At the DFT-r2SCAN level, ordered Hf₀.₂₅Ti₀.₇₅Si (Pm) shows a DOS(EF) (with SOC) of 0.23 per eV per atom and a cohesive energy Ec including the spin-orbit interaction of 5.62 eV atom⁻¹.
At the DFT-r2SCAN level, the Pd-Au-Zn compound Pd₂Au₂Zn (C2/m) shows a DOS(EF) (with SOC) of 0.31 per eV per atom.
At the DFT-r2SCAN level, the Fe-Ru-Ir compound Fe₃RuIr₁₂ (P4/mmm) shows a DOS(EF) (with SOC) of 0.84 per eV per atom and a cohesive energy Ec including the spin-orbit interaction of 6.13 eV atom⁻¹.
At the r2SCAN+rVV10 level, K4Y3MnTe8 (R-3m) shows a DOS(EF) (with SOC) of 0.30 per eV per atom.
At the DFT-r2SCAN level, the Pt-Al compound Pt₂Al (Pmma) shows a DOS(EF) (with SOC) of 0.19 per eV per atom and a cohesive energy Ec including the spin-orbit interaction of 5.50 eV atom⁻¹.
According to DFT-r2SCAN, the W-Cr compound W₄Cr (I4/m) has a DOS(EF) (with SOC) of 0.43 per eV per atom and a cohesive energy Ec including the spin-orbit interaction of 6.67 eV atom⁻¹.
According to DFT-r2SCAN, the Zr-Ti-Bi compound ZrTiBi (I4/mmm) has a DOS(EF) (with SOC) of 0.43 per eV per atom.
According to DFT-r2SCAN, Zr2Ru5SnSi2 (P4/mbm) has a DOS(EF) (with SOC) of 0.21 per eV per atom.